the aqueous oxidation of the Si-Si bond of SiH2(OH)-SiH2PH2 (a cluster model of phosphorus-doped silicon) by peracetic acid (3 further explicit waters, etchant at 1 mol/L, multistep oxidation) was studied in ωB97M-V/SMD//B3LYP-D4 (remark: this method missed its lab check; the change with temperature is unreliable), where its Gibbs free energy barrier at 80 °C (largest rise from the reactants or any preceding minimum) equals 95.1 kJ/mol and its lg(k/s⁻¹) per bond from Eyring theory at 80 °C and c(etchant) = 1 mol/L equals -1.2.
Within r2SCAN+rVV10, the reaction B2H6(g) → BH3* + BH3(g) (dissociative adsorption) at the two atoms of one dimer (bare Si and bare Si) on otherwise H-covered Si0.75Ge0.25(001)-2×1, strained to the lattice of Si (−1.0%) (2.36 nm² cell) (remark: one random arrangement of the alloy) is found to have a zero-point vibrational energy (ZPVE) correction to the adsorption energy of the reactant before it reacts of 0.02 eV and a change in zero-point energy from the separated reactants to the separated products of -0.18 eV.
Within r2SCAN, the antipolar Pbca phase of Hf0.5Zr0.5O2 with Al and Ta substituted on 6.25% and 6.25% of the cation sites, respectively (stress-free, one quasi-random Hf14Zr14Al2Ta2O64 cell) (remark: not checked against measurements) is found to have a calculated band-gap energy (counting any defect levels) of 4.12 eV.
A Zn atom (bonded to 4 O at 1.87 to 2.10 Å) in amorphous indium zinc oxide with an atomic In:Zn ratio of 1:3 (defect-free, quenched sample 2) was studied in r2SCAN with semicore states (remark: such values missed their lab check; a learned potential made the glass), where its electric quadrupole interaction constant C_Q(⁶⁷Zn) equals -27.0 MHz.
CO adsorbed on Ru(0001)-(2×2)-O with 0.25 ML O in hcp hollows (coverage 0.99 per nm², intact) was studied in r2SCAN+rVV10 (remark: not checked against measurements), where its ΔE_ads (negative means binding) equals -2.19 eV.
Within ωB97X-D3(BJ), the product complex of the gas-phase reaction Si(CH3)2(N(CH3)2)2 + HOSiH2OSiH2OH → Si(CH3)2(N(CH3)2)(OSiH2OSiH2OH) + HN(CH3)2 (singlet; path: proton relay through the neighboring OH; second reactant: a molecular model of a pair of neighbouring silanols; surface modeled: silica) is found to have a S − ΣS(free reactants) at 298 K, 1 bar of -196.6 J/(mol K) and a net charge of the first reactant fragment from Hirshfeld population analysis of 0.26 e.
Si–N bond cleavage in Si(NH2)3-N(CH3)SiH3 (a cluster model of SiCN) by F⁻ in aqueous solution (3 further explicit waters, etchant at 1 mol/L, associative path) was studied in ωB97M-V/C-PCM//B3LYP-D4 (remark: this method missed its lab check), where its G_rel of the reactant complex (RC) at 25 °C, with the infinitely separated reactants set to zero equals 43.4 kJ/mol, its G(TS1) − G(separated reactants) for Si–F formation at 25 °C equals 74.1 kJ/mol, its ΔG(INT1, adduct) at 25 °C relative to separated reactants equals 54.1 kJ/mol, its Gibbs free energy of the second transition state (H transfer) relative to the separated reactants at 25 °C equals 84.7 kJ/mol, its Gibbs free energy of the second intermediate (adduct) relative to the separated reactants at 25 °C equals 74.0 kJ/mol and its Gibbs free energy of TS3 (Si-N bond cleavage) relative to the separated reactants at 25 °C equals 72.3 kJ/mol.
A C atom (in C4H12N2Sn, which has no bond to the surface; bonded to 3 H and N; one of 4 alike) of reacted Sn(NMe2)4 (split into C4H12N2Sn (with no bond to the surface), C2H6N (on Si) and C3H9N (with CH3 from the slab, with no bond to the surface)) on α-cristobalite SiO2(101) with 2.4 OSiMe3 and 2.4 OH per nm² (coverage 0.61 per nm²) was studied in PBEsol ΔSCF on r2SCAN+rVV10 geometries (remark: not checked against measurements; one of several forms of this termination; other products may be lower), where its C 1s core-level shift (CLS) referenced to C with 3 H and one N as bonded neighbors in the isolated Sn(NMe2)4 molecule equals -1.09 eV.